Pb2Fe2Si2O9 (Pbcn): theory against experiment

Density. Calculations give 6.18 g/cm³ with r2SCAN+U. Experiment gives 6.3 g/cm³ (melanotekite).